Computed values

Crystal; Symmetry; Case; Method; Remark; Result
Ta2W2Mo3P7; P3m1; -; PBEsol; -; electronic DOS in a window of about ±0.4 eV centered on the Fermi energy 0.358 states/eV per atom
LiMn2Se6Zr; P-3m1; neutral Se monovacancy (next to 3 Zr), 30 atoms/cell; rVV10; -; "electronic DOS in a window of about ±0.4 eV centered on the Fermi energy 0.682 states/eV per atom; near-EF spin polarization 11.69 %; largest single-site spin moment (m_max) 3.475 μB"
Ta2NbMoSe8; P-6m2; Bi substituting for Ta, 16.7% Bi; rVV10; -; electronic DOS in a window of about ±0.4 eV centered on the Fermi energy 0.513 states/eV per atom
Mo2S8TaZr; Pmm2; -; r2SCAN+D3(BJ); -; electronic DOS in a window of about ±0.4 eV centered on the Fermi energy 0.476 states/eV per atom
CHf2Sn; R-3m; -; r2SCAN+D3(BJ)-ATM; -; electronic DOS in a window of about ±0.4 eV centered on the Fermi energy 0.427 states/eV per atom
AlGe3Sr2Zn4; P-4m2; neutral Ge monovacancy (4-fold site), 30 atoms/cell; r2SCAN; -; electronic DOS in a window of about ±0.4 eV centered on the Fermi energy 0.238 states/eV per atom
Ba2Pt3CuGe4; C222; -; r2SCAN+rVV10; -; electronic DOS in a window of about ±0.4 eV centered on the Fermi energy 0.474 states/eV per atom
CaLa2Te3; P-3m1; neutral La self-interstitial, 24 atoms/cell; v2-sregTM; -; electronic DOS in a window of about ±0.4 eV centered on the Fermi energy 0.582 states/eV per atom
Mo2Si4TaTi; Pmm2; -; r2SCAN; -; electronic DOS in a window of about ±0.4 eV centered on the Fermi energy 0.443 states/eV per atom
RhRuTe4; P21/c; -; vdW-DF3-opt1; -; electronic DOS in a window of about ±0.4 eV centered on the Fermi energy 0.530 states/eV per atom
MgNi4Sc; F-43m; -; LAK; -; electronic DOS in a window of about ±0.4 eV centered on the Fermi energy 0.767 states/eV per atom
La3Li2Sr; P4/mmm; -; mBEEF; -; electronic DOS in a window of about ±0.4 eV centered on the Fermi energy 1.459 states/eV per atom
PuIr2Si2; P4/nmm; -; LDA; not the ground state; "electronic DOS in a window of about ±0.4 eV centered on the Fermi energy 1.701 states/eV per atom; near-EF spin polarization 70.97 %; largest single-site spin moment (m_max) 4.833 μB"
Ca6Ag16N; Im-3m; Zr substituting for Ca, 1 in 12; HSE06; -; electronic DOS in a window of about ±0.4 eV centered on the Fermi energy 0.343 states/eV per atom
Al3Ca2Pt4Si; P-4m2; -; WC; -; electronic DOS in a window of about ±0.4 eV centered on the Fermi energy 0.480 states/eV per atom
delta-Al3Ni2; P-3m1; Pt substituting for Al (6-fold site), 1 in 18; r2SCAN; -; electronic DOS in a window of about ±0.4 eV centered on the Fermi energy 0.360 states/eV per atom